Calculated properties

Compound & Symmetry & System & Theory & HSE06 limiting barrier height for carriers from CdTe [eV] & HSE06 valence band offset (hole barrier) from CdTe at the most stable surface [eV] & HSE06 CBO vs. CdTe at the lowest-energy facet [eV] \\
\hline
CdSiAsP & I2₁2₁2₁, orthorhombic & (110) surface & band alignment (HSE06, as a correction to r2SCAN+rVV10) & -0.18 & -0.18 & 0.44 \\